{"formula": "S-for-Si substitutional defect at the coincidence heterointerface between C54 TiSi2(001) and N-terminated wurtzite AlN(000-1)", "case": "one solute atom per 0.79 nm², matched at 4:9 surface cells, rotated by 0.1°, AlN strained by 2.5% and 1.9%, with a the shortest axis and c the longest", "xc": "RPBE", "remark": "not checked against measurements; an idealized interface, with no sites tried inside the AlN", "minimum segregation energy over all sites, relative to a substitutional site in bulk TiSi2 (negative if bound) [eV]": -0.70}